Calculated properties

1. trigonal C2 Ca9 Sb2 Te1 [P-3m1, trigonal]: r2SCAN meta-GGA G 34 GPa, Young's modulus (Y) 80 GPa
2. triclinic Ga2 Ge3 N4 [P1, triclinic]: r2SCAN meta-GGA atomic volume 14 Å3/atom
3. trigonal Co2 F6 Na1 [P312, trigonal]: r2SCAN+U formation energy from the elements -2.4 eV per atom
4. orthorhombic O7 Sc2 Zr2 [Amm2, orthorhombic]: r2SCAN meta-GGA G 82 GPa, Young's modulus (Y) 217 GPa
5. beta-WB [Cmcm]: r2SCAN meta-GGA formation energy from the elements -0.4 eV per atom; vs expt.: WB (tetragonal, I41/amd): formation enthalpy = -71.1 kJ/mol (298 K)
6. tetragonal Co1 Cr1 Si2 Y1 [P4/nmm, tetragonal]: r2SCAN meta-GGA atomic volume 16 Å3/atom
7. rhombohedral Cr1 Li1 O3 [R3c, rhombohedral]: r2SCAN meta-GGA bulk modulus 93 GPa
8. orthorhombic Al2 Nb1 O5 [Pnnm, orthorhombic]: r2SCAN meta-GGA formation energy from the elements -3.0 eV per atom
9. tetragonal In1 O4 Pa1 [P4₁22, tetragonal]: r2SCAN meta-GGA calculated density 8.91 g/cm^3, cohesive energy 6.36 eV per atom
10. V3Zn2N [P4132], (221) surface: r2SCAN meta-GGA surface energy σ 2.6 J/m²
11. trigonal Al3 Fe1 Ni2 [P-3m1, trigonal]: r2SCAN meta-GGA bulk modulus 162 GPa
12. trigonal Mg1 S6 Sc2 Ta1 [P-31m, trigonal]: r2SCAN+rVV10 calculated energy band gap 0.0 eV